First-principles data

Ge2TeSe in Pmc21, +1.2% biaxial strain in the (001) plane / rVV10 / energy relative to the unstrained cell: 1.827 meV/atom / mean in-plane stress, positive in tension: 0.862 GPa
Nb<sub>2</sub>W<sub>3</sub>C<sub>2</sub>N<sub>3</sub> in P-6m2, #187, (0001) in-plane biaxial strain of +2% / MACE-MPA-0 (machine-learned potential) / energy relative to the unstrained cell: 13.85 meV/atom / mean in-plane stress, positive in tension: 9.948 GPa
Hg<sub>2</sub>P<sub>3</sub>Cl in C2/c, #15, +0.8% strain applied along the [100] axis / PET-OMAD-S (machine-learned potential) / energy relative to the unstrained cell: 0.192 meV/atom / uniaxial stress, positive in tension: 0.357 GPa
rhombohedral AlF<sub>3</sub>, (0001) in-plane biaxial strain of +3% / PET-OMat-S (machine-learned potential) (remark: doubtful) / energy relative to the unstrained cell: 2.457 meV/atom / mean in-plane stress, positive in tension: 1.941 GPa